Calculated properties

With DFT (PBEsol), we obtain for Sr$_4$H$_5$F$_3$ (P$\bar{4}$3m) a bulk elastic modulus of 50 GPa.
With MACE-MPA-0 (machine-learned potential), we obtain for magnesium hafnate (R$\bar{3}$) a bulk elastic modulus of 143 GPa.
Calculations on InScAl$_3$N$_5$ (R3m) with PET-MAD-S 1.6 (machine-learned potential) yield a bulk elastic modulus of 172 GPa.
With DFT (PBEsol), we obtain for antiperovskite Y$_3$AlC a bulk elastic modulus of 83 GPa.
With PET-OMat-S (machine-learned potential), we obtain for FeTaF$_6$ (Fm$\bar{3}$m) a bulk elastic modulus of 76 GPa.
Calculations on Mg2Cd3S3Te2 (R3m) with DFT (PBEsol) yield a bulk elastic modulus of 49 GPa.
With DFT (PBEsol), we obtain for BaSr$_2$CaSe$_4$ (Cmmm) a bulk elastic modulus of 45 GPa.
Calculations on LaTi$_2$Ge$_4$ (I4/mmm) with DFT (PBEsol) yield a bulk elastic modulus of 104 GPa.
With EAM (force field), we obtain for TiTa$_2$W$_3$ (Cmm2) a bulk elastic modulus of 215 GPa.
With DFT (PBEsol), we obtain for Y$_3$MgPt$_4$Sb$_4$ (P$\bar{4}$3m) a bulk elastic modulus of 107 GPa.
Calculations on BaSnZnSb$_2$ (Cmc2$_1$) with HSE06 hybrid DFT yield a bulk elastic modulus of 35 GPa.
Calculations on CdGa2SiO6 (R3) with DFT (PBEsol) yield a bulk elastic modulus of 203 GPa.
Calculations on Ti$_6$AlIn$_2$N$_3$ (C2/m) with DFT (PBEsol) yield a bulk elastic modulus of 153 GPa.
Calculations on Mg$_2$SiGeO$_6$ (C2/m) with rigid-ion Morse (force field) yield a bulk elastic modulus of 203 GPa.
With HSE06 hybrid DFT, we obtain for K$_5$H$_4$Cl (Immm) a bulk elastic modulus of 15 GPa.
Calculations on ZrTiVSi$_6$ (Cm) with PET-OMAD-S (machine-learned potential) (remark: doubtful: it relaxed to a cell whose proportions differ from the given one's by over 8%) yield a bulk elastic modulus of 135 GPa.
With PET-MAD-S 1.6 (machine-learned potential), we obtain for ScCuGa$_2$ (R$\bar{3}$m) a bulk elastic modulus of 88 GPa.
Calculations on SrAlSiO$_4$F (C2/c) with DFT (PBEsol) yield a bulk elastic modulus of 132 GPa.
With PET-OMat-S (machine-learned potential), we obtain for BiGaWO6 (P312) a bulk elastic modulus of 135 GPa.
Calculations on MgCd$_3$Zn$_3$Se$_7$ (R3m) with DFT (PBEsol) yield a bulk elastic modulus of 55 GPa.
With DFT (PBEsol), we obtain for Ca2CoO3 (Immm) a bulk elastic modulus of 131 GPa.
With DFT (PBEsol), we obtain for W4CuGa (I422) a bulk elastic modulus of 268 GPa.
Calculations on Ti$_3$Te$_2$Se (R32) with HSE06 hybrid DFT yield a bulk elastic modulus of 109 GPa.
With DFT (PBEsol), we obtain for Sc4Sb2AsTe (Cmmm) a bulk elastic modulus of 76 GPa.
Calculations on EuVNiAs$_2$ (I$\bar{4}$m2) with r2SCAN meta-GGA yield a bulk elastic modulus of 71 GPa.
Calculations on HfTiGe$_4$ (Amm2) with DFT (PBEsol) yield a bulk elastic modulus of 120 GPa.
With DFT-LDA, we obtain for HfTi$_3$S$_8$ (R$\bar{3}$m) a bulk elastic modulus of 56 GPa.
With MACE-MPA-0 (machine-learned potential), we obtain for Cr2MoMn (R-3m) a bulk elastic modulus of 222 GPa.
Calculations on RbBiIn$_2$I$_6$ (R3) with HISS yield a bulk elastic modulus of 11 GPa.
Calculations on InCu$_2$Ga$_3$O$_6$ (C2/m) with MACE-MPA-0 (machine-learned potential) yield a bulk elastic modulus of 126 GPa.
With DFT (PBEsol), we obtain for TiIrCdAl (F-43m) a bulk elastic modulus of 171 GPa.
With MACE-MPA-0 (machine-learned potential), we obtain for ZnHfS$_2$O (Cc) a bulk elastic modulus of 99 GPa.